V3NbIr4 [I4/mmm, no. 139] / r2SCAN (remark: without LO-TO splitting) / top zone-centre optical mode 272 cm^-1
ordered Zr0.75Ti0.25S2 [R-3m, no. 166] / r2SCAN / atomic volume 22.8 Å³/atom